[PBE] cubic TaC, (110) slab, thickness t = 6.3 Å: mean density of states in a window of roughly ±0.2 eV centred on EF = 0.408 states/eV per atom
[LDA] hexagonal CoNi3 [P63/mmc], (0001) slab, thickness t = 6.0 Å: mean density of states in a window of roughly ±0.2 eV centred on EF = 1.568 states/eV per atom, DOS spin polarization near EF = -71.76 %, largest local magnetic moment (spin contribution) = 1.801 Bohr magnetons